Simulation summary

DFT (PBEsol) gives C_i at the 52.2° Σ75 (3 -4 0)/(2 -11 10) asymmetric GB in NiAl (CsCl type) (site 14 of 108, sorted from most to least stable with an ML potential, 0.81 solute atoms nm⁻²) (remark: not checked against measurements; may depend on the cell's size) a segregation energy relative to the most stable site in bulk NiAl (negative if bound) of -1.54 eV.